When an added Si atom (bonded to 4 O at 1.61 to 1.69 Å; 3.6 Å into the monoclinic HfO2(010) from the electrode's outer plane) at Si on Hf's site (3.6 Å into the monoclinic HfO2(010) from the electrode's outer plane) in a stack of metal-insulator-metal stack of monoclinic (010) HfO$_{2}$ with (001) TiN electrodes and an additional oxygen dose of 3.7 × 10¹⁴ atoms/cm² is calculated with PBEsol ΔSCF on r²SCAN geometries (remark: atoms' shifts narrowly missed their lab check; one small model of the interface; includes a wider rearrangement of the stack; the oxide's binding energies are probably too high), the Si 2p BE (vs. E$_{F}$, calibrated to one measured line) is 102.72 eV.